First-principles data

When the Rh-C pair (Rh on Cu's site and interstitial C) in Cu (Fm-3m) (108-site supercell) is calculated with RPBE on rescaled r²SCAN geometries (remark: not checked against measurements), the binding energy (of the most stable configuration found, positive if they attract) is 0.553 eV.